Computed values

- TaSi (No. 62): r2SCAN enthalpy of formation -0.26 eV atom⁻¹
- MoPO₄ (No. 63): r2SCAN+U enthalpy of formation -2.34 eV atom⁻¹
- RuTaO₅ (No. 5): r2SCAN+rVV10 enthalpy of formation -2.08 eV atom⁻¹
- TaNbSb₂ (No. 44): r2SCAN+rVV10 enthalpy of formation -0.13 eV atom⁻¹
- Nb₄Cr₂FeBe₆ (No. 166): r2SCAN enthalpy of formation -0.05 eV atom⁻¹
- Be₂Sb₂O₇ (No. 2): r2SCAN enthalpy of formation -1.90 eV atom⁻¹
- NaBO2 (I-42d): r2SCAN enthalpy of formation -2.36 eV atom⁻¹ [experiment: NaBO2 (R-3c): formation enthalpy = -975.7 kJ/mol (298 K)]
- Ti₇Co₃Zn₂C₇ (No. 123): PBEsol enthalpy of formation -0.64 eV atom⁻¹
- CdAuS2 (P-1): r2SCANh enthalpy of formation -0.39 eV atom⁻¹
- scheelite zirconium germanate: r2SCAN enthalpy of formation -2.80 eV atom⁻¹
- SnSb₃Te (No. 166): r2SCAN+rVV10 enthalpy of formation -0.10 eV atom⁻¹
- CuAgBi (No. 194): r2SCAN+rVV10 enthalpy of formation 0.27 eV atom⁻¹
- Bi₂PdHfSe₆ (No. 12): r2SCAN+rVV10 enthalpy of formation -0.67 eV atom⁻¹
- FeRuP₃ (No. 62): r2SCAN+rVV10 enthalpy of formation -0.52 eV atom⁻¹
- PdVF₅ (No. 136): r2SCAN+U enthalpy of formation -2.39 eV atom⁻¹
- In₄C₃PH₁₁F₁₂ (No. 8): r2SCAN enthalpy of formation -1.51 eV atom⁻¹